Simulation summary

According to HSE06, the (1 0 0) surface plane of InZnMg₃ (space group C2/m) (10.0 Å film) (remark: doubtful) has an electron work function of 3.51 eV.
At the optB86b-vdW level, the (1 0 0) surface plane of BiCaO₂I (space group I4mm) (9.9 Å film) shows an ionization energy of 4.29 eV.
At the PET-OMat-S (machine-learned potential) level, a neutral copper-on-silver antisite defect (CuAg) in Zn₂CuAg (space group I4̄m2) (36-atom cell, from the pure elements) shows an E_form of -0.10 eV.
At the HSE06 level, Ba substituting for Sr (next to 10 Ag and 8 Zn) in Sr2Ag5Zn5 (space group Pmmm) (1 in 4) shows a D(E) averaged from about 0.4 eV below to about 0.4 eV above EF of 0.383 states/eV per atom.